Calculated properties

- YbRbO2 [R-3m]: DFT-r2SCAN μ0M 0.18 T
- AuNiAgO4 [Imma]: r²SCAN+U μ0M 0.23 T, spin polarization at the Fermi level 34 %
- CoCu3K2F12 [P-1]: r²SCAN+U μ0M 0.093 T
- AmNaKF6 [P-1]: DFT-r2SCAN μ0M 0.46 T
- eta-Fe3Nb3N: DFT-r2SCAN μ0M 0.87 T, spin polarization at the Fermi level 89 %
- PaBi2Rb2S6 [C2/m]: r²SCAN+rVV10 μ0M 0.035 T
- Ti2NiGa [P4/mmm]: DFT-r2SCAN μ0M 0.033 T, spin polarization at the Fermi level 5 %
- Pd14Te [P-1]: DFT-r2SCAN μ0M 0.16 T, spin polarization at the Fermi level -57 %
- TiNi4Ir [F-43m]: DFT-r2SCAN μ0M 0.26 T, spin polarization at the Fermi level -33 %
- PtNi4W [F-43m]: DFT-r2SCAN μ0M 0.19 T, spin polarization at the Fermi level 6 %
- SrNi3Ir2 [Cmcm]: DFT-r2SCAN μ0M 0.23 T, spin polarization at the Fermi level -29 %
- PuMg2Rb3Cl9 [P-3m1]: r²SCAN+rVV10 μ0M 0.17 T
- Cs2TlPuBr6 [Pmmn]: r²SCAN+U μ0M 0.13 T
- Sc12Co6Zn [Im-3]: DFT-r2SCAN μ0M 0.026 T, spin polarization at the Fermi level -18 %
- Ir4Rh4Fe [I4/mmm]: DFT-r2SCAN μ0M 0.19 T, spin polarization at the Fermi level 10 %
- HfCr2S4 [C2/m]: DFT-r2SCAN μ0M 0.66 T, spin polarization at the Fermi level 55 %